r2SCAN+D3(BJ)+SOC run on TaN (space group P-62m), +1.6% biaxial strain in the (0001) plane, other dimensions held finished: computed band gap = 0.00 eV [experimental value: unstrained TaN (ε, hexagonal, P-62m): band gap = 0 eV (a metal, no gap)]
optB88-vdW run on RuCaO4 (space group I41/a) finished: net magnetization = 0.00 μ_B/atom
r²SCAN run on Al4GeHfO10 (space group Amm2), at 2.5 GPa finished: lowest zone-centre optic mode frequency (negative when imaginary) = 123.9 cm⁻¹
BEEF-vdW run on BiSb5As3Se3 (space group Cm) (remark: doubtful: the cells may differ in a second way, such as a distortion that only some of them made, so their differences needn't come from the stated change) finished: DOS within ~0.4 eV of EF = 0.492 states/eV per atom
LDA run on PbScO2F (space group P21/m) finished: computed min. direct gap = 2.986 eV
HSE06 run on In2ScGaN4 (space group Cm), under biaxial strain of -1% in the (100) plane (remark: without LO-TO splitting) finished: ω_max(Γ) = 647 cm⁻¹
N12-SX run on RbSiH2 (space group C2) finished: effective mass of electrons = 0.51 m0
M08-SO run on In3ScSe6 (space group R3) finished: computed min. direct gap = 3.078 eV
DD-r2SCANH run on BaYO2Cl (space group P4mm) finished: computed band gap = 6.01 eV
r²SCAN run on GaCuZr (space group F-43m) finished: volume per atom = 17.6 Å^3/atom
r²SCAN run on Ga5PSb4 (space group Imm2) finished: enthalpy of formation = -0.26 eV atom⁻¹
PBEsol run on NaLuTe2 (space group R-3m) finished: ε∞ (isotropic average) = 7.825, n∞ (orientational average) = 2.797
MS-B86bl run on In6PSb3As2 (space group C2) (remark: doubtful: it includes the strain energy of another functional's geometry) finished: enthalpy of formation = -0.15 eV atom⁻¹
PBEsol run on WMoSc2Mg2O8 (space group C2/m) (remark: not the ground state; doubtful: two programs disagree under PBEsol) finished: maximum spin magnetic moment on a single atom = 0.939 Bohr magnetons, ΔH_mix relative to MgScMoO4 (Imma) and MgScWO4 (Imma) = -12.70 meV/atom
HSE06 run on Lu3Ni2O6 (space group I4/mmm), on the lattice of La3Ni2O6 (remark: doubtful) finished: net magnetization = 0.09 μ_B/atom
TM run on Cs2Mg2Si2O7 (space group P-31m) (remark: doubtful) finished: hole effective mass (harmonic mean over directions) = 1.093 m0